Calculated properties

WF6 adsorbed on bare α-Al2O3(1-102), coverage 0.82 per nm², intact by HSE06-D3//r²SCAN+rVV10 (remark: not checked against measurements; partly dissociated, with a bond stretched by over 18%; a bond of the surface opens) => adsorption energy (negative if bound) -3.25 eV
RuCl2(CO)3 on RuAl(100) with Al termination and an H precoverage of 13.0 per nm², lateral cell area: 1.07 nm² by rev-vdW-DF2 (remark: this method missed its lab check on clean surfaces; the layer rearranges into a higher form than its reference, and a lower one may exist; it may split as it lands) => adsorption energy (negative if bound) -4.79 eV
Ru(hfac)2(CO)2 adsorbed on Ru(0001) precovered with 5.0 H per nm², 1.59 nm² cell, hfac: hexafluoroacetylacetonate by RPBE//rev-vdW-DF2 (remark: the same calculation in rev-vdW-DF2 missed its lab check on clean surfaces; the search may have missed a lower arrangement of the layer) => adsorption energy (negative if bound) 1.41 eV, change in adsorption energy from the clean surface (positive if weaker) 0.38 eV
Rh(acac)(CO)2 adsorbed on Rh(111) precovered with 3.8 CO per nm², 1.57 nm² cell, acac: acetylacetonate by r²SCAN+rVV10//rev-vdW-DF2 (remark: the same calculation in rev-vdW-DF2 missed its lab check on clean surfaces; the slab's lower magnetic state isn't used) => adsorption energy (negative if bound) -4.20 eV, change in adsorption energy from the clean surface (positive if weaker) -0.26 eV
HCHO on Ir(111) with 7.8 preadsorbed Cl atoms per nm², surface cell area 1.03 nm² by RPBE//rev-vdW-DF2 (remark: the same calculation in rev-vdW-DF2 missed its lab check on clean surfaces; the layer rearranges into a higher form than its reference, and a lower one may exist; an adsorbed state may be short-lived; the search may have missed a lower arrangement of the layer) => adsorption energy (negative if bound) 0.61 eV, change in adsorption energy from the clean surface (positive if weaker) 0.87 eV
PH3 adsorbed on amorphous Si3N4 with 4.3 F and 4.3 NH per nm², coverage 0.86 per nm², intact by ωB97M-V//r²SCAN+rVV10 (remark: not checked against measurements; one small patch, and a learned potential made the glass; the surface is metastable, as it has a lower form) => adsorption energy (negative if bound) -0.38 eV
WF<sub>6</sub> adsorbed on a bare amorphous HfO<sub>2</sub> slab, intact molecule, surface coverage 0.84 nm^-2 by r²SCAN+rVV10 (remark: not checked against measurements; one small patch, and a learned potential made the glass; at best metastable, as a reacted form is lower in r2SCAN+rVV10; a bond of the surface opens) => adsorption energy (negative if bound) -2.80 eV
SiH<sub>2</sub>Cl<sub>2</sub> on Si-terminated Mo<sub>3</sub>Si(110) with 3.7 preadsorbed N(CH<sub>3</sub>)<sub>2</sub> per nm², surface cell area 1.35 nm² by rev-vdW-DF2 (remark: this method missed its lab check on clean surfaces; the layer rearranges into a higher form than its reference, and a lower one may exist; the search may have missed a lower arrangement of the layer) => adsorption energy (negative if bound) -1.21 eV
MoO2Br2 adsorbed on Mo(321) precovered with 5.4 Al per nm², 1.11 nm² cell by RPBE//rev-vdW-DF2 (remark: the same calculation in rev-vdW-DF2 missed its lab check on clean surfaces; it may split as it lands) => adsorption energy (negative if bound) -3.28 eV
CH<sub>4</sub> adsorbed on OH-terminated Si(111), with one OH on each top Si atom, intact molecule, surface coverage 0.87 nm^-2 by r²SCAN+rVV10 (remark: not checked against measurements; an idealized termination) => adsorption energy (negative if bound) -0.13 eV
Cl* on Si-terminated NiSi<sub>2</sub>(111) with CO* preadsorbed at a coverage of 7.8 nm⁻², surface cell area 1.15 nm² by r²SCAN+rVV10//rev-vdW-DF2 (remark: the same calculation in rev-vdW-DF2 missed its lab check on clean surfaces; the layer rearranges into a lower form than its reference; an adsorbed state may be short-lived; the layer has a lower arrangement that the search missed; the layer is metastable) => adsorption energy (negative if bound) -3.59 eV
Cu(hfac)(cod) adsorbed on Al-terminated θ-CuAl2(001) precovered with 1.6 hfac per nm², 1.83 nm² cell, cod: 1,5-cyclooctadiene, hfac: hexafluoroacetylacetonate by rev-vdW-DF2 (remark: this method missed its lab check on clean surfaces; the surface itself rearranges; the layer rearranges into a higher form than its reference, and a lower one may exist; an adsorbed state may be short-lived; it may split as it lands) => adsorption energy (negative if bound) -2.53 eV
Ni(Me-amd)2 adsorbed on Ni/Si-terminated NiSi(111) precovered with 7.8 Ni per nm², 1.54 nm² cell, Me-amd: N,N'-dimethylacetamidinate by rev-vdW-DF2 (remark: this method missed its lab check on clean surfaces; the surface itself rearranges) => adsorption energy (negative if bound) -4.75 eV, change in adsorption energy from the clean surface (positive if weaker) 0.12 eV
CH4 adsorbed on GaN(10-10), with one NH2 on each top Ga and one H on each top N, coverage 1.01 per nm², intact by rev-vdW-DF2//r²SCAN+rVV10 (remark: not checked against measurements) => adsorption energy (negative if bound) -0.14 eV
acetylacetone (enol) adsorbed on Pt(111), with a quarter layer of O in fcc hollows (2×2), intact molecule, surface coverage 0.94 nm^-2 by vdW-DF2 (remark: not checked against measurements; a bond of the surface opens) => adsorption energy (negative if bound) -0.41 eV